First-principles data

According to r²SCAN, OPb₂Sr₆ [Fm3̄m] has a formation energy of -1.09 eV/atom.

According to HSE, yttrium scandate (YScO₃) [R3c] has a volume of 12.8 Å³/atom.

According to G₀W₀@r2SCAN, lanthanum dioxymonocyanamide (La₂O₂(CN₂)) [P3̄m1] has a calculated band gap by G0W0 of 5.71 eV.

Experiment gives ThP2O7 (α, cubic, Pa-3) a density of 4.06 g/cm³ (powder). According to r²SCAN, thorium pyrophosphate (ThP₂O₇) [Cmcm] has a density of 3.73 g/cm³ and a cohesive energy of 6.23 eV/atom.

According to r2SCAN+rVV10, AuNb2S4 [R-3m] has a net magnetic moment of 0.00 μB/atom.

According to r²SCAN, AlCo₅ [P4/mmm] has a largest atomic moment of 2.01 μB, a magnetisation of 1.43 T, a size of the spin polarisation at Fermi level of 48 % and a lead of parallel spins over the best other order of 30.4 meV per magnetic atom.

According to r²SCAN, HfO₂Sc [P3̄m1] has a density of 8.32 g/cm³, an energy above competing phases of 142 meV/atom, a cohesive energy of 7.01 eV/atom and a states at Fermi level of 0.14 per eV per atom.

At the r2SCAN+U level, Mg₇MnO₈ [Fm3̄m] shows a calculated band gap of 3.19 eV.

According to HSE, AlGeLaO₆Sr [F4̄3m] has a net magnetic moment of 0.00 μB/atom.

According to r²SCAN, Nd3Sc2Ga3O12 [Ia-3d] has a bulk modulus of 160 GPa.

At the a search for surface states (r2SCAN) level, AlC₃NSi₃ [Pmn2₁] (remark: may differ on a face or cut of like energy) shows a calculated part of the gap that surface states fill of 0.00 eV, a calculated reach of filled surface states into the gap of 0.00 eV and a calculated reach of empty surface states into the gap of 0.00 eV.

At the vdW-DF3-opt2 level, Ge3As2Te6 [R-3m] shows a formation energy of -0.05 eV/atom.

According to r2SCAN+U, FeKO₄Si [Cc] has a largest atomic moment of 3.81 μB, a magnetisation of 0.00 T and a lead of parallel spins over the best other order of -8 meV per magnetic atom.

According to r²SCAN, the (11-23) surface of Rh2ZnTe [R-3m] has a work function of 4.68 eV.

At the r2SCAN+U level, CuO₂₄Ti₁₁ [C222] shows a formation energy of -3.02 eV/atom.

According to r²SCAN, Sc2Zr7N10 [P63/mmc] has a shear modulus of 114 GPa and a Young's modulus of 292 GPa.